With HSE06 hybrid DFT, we obtain for Li2HgSnTe4 in I-4 a calculated band gap of 1.7 eV.
With HSE06 hybrid DFT, we obtain for Sc2O2Se in P63/mmc a calculated band gap of 2.2 eV.